Calculated properties

Q: What does PBEsol give for monoclinic Ga4SbAs3 (space group Cm)?
A: The volume per atom is 24.1 Å^3/atom.

Q: What does r²SCAN give for orthorhombic Al6Ga3ZrHf2 (space group Fmmm) ((001) plane strained biaxially by +0.8%)?
A: The volume per atom is 17.4 Å^3/atom.